Calculations on tetragonal Mn2Ni2Au (No. 127) with HISS yield a calculated E_gap of 0.00 eV.
Calculations on orthorhombic Cu2GaAlS4 (No. 40) with HSE06 yield a cell volume per atom of 18.9 Å³ per atom.
With r²SCAN+rVV10, we obtain for monoclinic PtTe2O8 (No. 12) (remark: doubtful: two programs disagree under rev-vdW-DF2) a cell parameter along the b axis of 6.303 Å.
Calculations on trigonal Zn2SnPbW2O12 (No. 147) with PBEsol yield an E_form of -1.69 eV atom⁻¹.
Calculations on tetragonal Y2Ni4AlGe3 (No. 115) (ε_[100] = -3%, uniaxial) with r²SCAN yield a D(E) averaged from about 0.2 eV below to about 0.2 eV above EF of 0.604 states/eV per atom, an E_strain of 6.892 meV per atom and a uniaxial stress (+ tensile, − compressive) of -4.648 GPa.
With r²SCAN, we obtain for monoclinic Mn2Hf3Si4 (No. 12) (+2.25% isotropic strain within the (001) plane) a D(E) averaged from about 0.2 eV below to about 0.2 eV above EF of 0.502 states/eV per atom and a mean in-plane stress (negative in compression) of 7.420 GPa.
Calculations on orthorhombic HfZrMo2Si2 (No. 31) with r²SCAN+SOC yield a cell volume per atom of 16.6 Å³ per atom.
Calculations on TiCu3 (Pmmn) with LDA yield a D(E) averaged from about 0.4 eV below to about 0.4 eV above EF of 0.594 states/eV per atom.